Computed values

## Sn3Pt4YSr2 [P-4m2]
DFT (r2SCAN) results
D(EF): 0.42 per eV per atom

## TlBaBr3 [Cmcm]
r²SCAN+rVV10 shifted to the HSE06 gap results
n (E ∥ a, λ = 589 nm): 2.00
refractive index nb at 589 nm: 1.95
refractive index nc at 589 nm: 1.93

## NiBiAgF6 [P-31c]
r²SCAN+U results
Weiss constant θ: -1.5 K

## Pd4Mg8Ca [I4/mmm]
DFT (r2SCAN) results
formation energy from the elements: -0.48 eV atom⁻¹